La2MgO6Pt in P21/c by MACE-MPA-0 (machine-learned potential) → bulk modulus 140 GPa
NiRu4Y5 in P4/mmm by MACE-MPA-0 (machine-learned potential) → bulk modulus 95 GPa